DFT results

yttrium niobium boride (YNb$_{15}$B$_{16}$) (Cmm2, #35) was studied in r²SCAN, where its density equals 7.37 g/cc, its energy relative to competing phases equals 50 meV/atom, its crystal binding energy relative to isolated atoms equals 7.02 eV per atom and its electronic density of states at the Fermi level N(E$_F$) equals 0.18 per eV per atom. Within r²SCAN, RhSbSe (P2$_1$3, #198) is found to have a density of 8.36 g/cc, an energy relative to competing phases of -126 meV/atom and a crystal binding energy relative to isolated atoms of 4.14 eV per atom. In experiments on it, the density is 8.56 g/cm³ (pyrite type, 298 K, ordered, X-ray density). SbTeSe$_2$ (P1, #1) was studied in vdW-DF-cx, where its density equals 5.72 g/cc and its energy relative to competing phases equals 111 meV/atom. BaSe$_2$S (P2$_1$, #4) was studied in r²SCAN, where its density equals 4.93 g/cc, its energy relative to competing phases equals 1 meV/atom and its crystal binding energy relative to isolated atoms equals 3.77 eV per atom.